DFT results

At the AM05 level, Sb substituting for S (next to 6 Sr) in Sr4PbS5 in I4/mmm (1 in 25) (remark: doubtful: it includes the strain energy of another functional's geometry) shows a substitution energy of 4.02 eV. According to LDA, a 2D sheet of BiSb2GaSe6 in Cm, No. 8 (2-layer slab) has a calculated smallest direct gap of 0.620 eV. At the PBEsol level, a neutral He interstitial in Cr2Ta2C3 in P-1 (35-atom cell) (remark: doubtful: it relaxed to a cell whose proportions differ from the given one's by over 8%) shows a density of states within about 0.4 eV of the Fermi level of 0.495 states/eV per atom. According to r2SCAN, a V_{P}^0 center in AgHgPS4 in Pc, No. 7 (28-atom cell, chemical potentials of the pure elements) (remark: doubtful: it includes the strain energy of another functional's geometry) has a formation energy of 3.61 eV. According to v2-sregTM, a Fe_{Ru} center in Mo2RuAl5 intermetallic in P4/mmm, No. 123 (1 in every 4 substituted) (remark: doubtful) has a net spin moment of the cell of 1.232 μB. According to PBEsol, the (11-20) facet of RbNiBr3 (rubidium nickel bromide) in P63/mmc, No. 194 (14.5 Å thick film) (remark: not the ground state) has an ionization energy of 5.20 eV. In experiments on undoped HgSe (F-43m), the band gap is 0.0 eV (zero-gap material). At the HSE06+D3 level, S substituting for Se in cinnabar-type HgSe in P3221 (1 in 12) shows a calculated widest gap near the Fermi level of 1.657 eV and a calculated gap between filled and empty levels of 1.657 eV. According to SOGGA, Zr4NbZn3 intermetallic in P4/mmm, No. 123 has a density of states within about 0.4 eV of the Fermi level of 0.860 states/eV per atom. According to r²SCAN+D3(BJ), the (010) surface of BaMo2F8 in Immm (4.2 Å film) (remark: not the ground state) has a largest spin moment on one atom of 1.947 μB. At the HSE06 level, an O_{i}^0 center in cubic perovskite SrFeO3 (35-atom cell, chemical potentials of the pure elements) (remark: doubtful: it includes the strain energy of another functional's geometry) shows a formation energy of 2.24 eV. According to r²SCAN+D3(BJ)-ATM, a Bi_{Te} center (site 2 of 3) in Cd4HgSe2Te3 in Cm, No. 8 (1 in every 9 substituted) (remark: doubtful: the moment doesn't fit the electron count, so bands are partly filled on this k-mesh) has a calculated gap between filled and empty levels of 0.000 eV. At the r²SCAN+rVV10 level, the (10-10) surface of Ga2AlAs3 in P31m (18.0 Å film) shows a surface energy of 0.86 J/m². At the r2SCAN level, the (001) facet of BaHfSe3 (barium hafnium selenide) in Cmcm, No. 63 (13.0 Å thick film) shows a surface energy of 0.42 J/m². At the r2SCAN level, the (010) facet of Al5PAsSb3 in Imm2, No. 44 (6.3 Å thick film) shows an electron affinity of 4.94 eV. According to HSE06, ZrPtNi2Pd2 intermetallic in Imm2, No. 44 has a bulk modulus of 203 GPa. At the PBEsol level, RuIr3 in P4/mmm shows a volume of 13.9 Å³ per atom. According to rev-vdW-DF2, HgP2 (mercury phosphide) in Pna21, No. 33 has a calculated widest gap near the Fermi level of 1.137 eV and a calculated gap between filled and empty levels of 1.137 eV. At the PET-MAD-S 1.6 (machine-learned potential) level, CsTaSBr4 in C2, No. 5 shows a shear modulus (Hill average) of 8.10 GPa, a Young's modulus (Hill average) of 19.42 GPa, a Poisson's ratio (Hill average) of 0.199, a longitudinal speed of sound in a polycrystal of 2.121 km/s, a transverse speed of sound in a polycrystal of 1.300 km/s and an elastic Debye temperature of 133.2 K. At the r2SCAN level, a Pt_{Pd}^0 center in Pt2PdAl intermetallic in P4/mbm, No. 127 (32-atom cell, chemical potentials of the pure elements) shows a formation energy of 0.00 eV. At the PBEsol level, a Ga_{Sn} center in RhSn2 intermetallic in I4/mcm, No. 140 (1 in every 16 substituted) shows a substitution energy of 0.11 eV. According to LDA, the (101) facet of HgS (mercury sulfide) in P42/mnm, No. 136 (14.4 Å thick film) has an electron affinity of 4.21 eV. At the SevenNet-0 (machine-learned potential) level, Te2SeSO8 in Cm, No. 8 shows a formation energy of -1.02 eV per atom. According to r2SCAN, the (100) facet of YbCr2Si2 (ytterbium chromium silicide) in I4/mmm, No. 139 (3.7 Å thick film) (remark: 4f moments left out) has a density of states within about 0.2 eV of the Fermi level of 0.412 states/eV per atom, a spin polarisation near the Fermi level of 69.99 % and a largest spin moment on one atom of 3.706 μB. At the HSE06 level, the (001) facet of Cs3H2F in Immm, No. 71 (13.0 Å thick film) shows a distance between the film's outermost nuclei of 10.84 Å and a shortest distance between two atoms of 2.922 Å.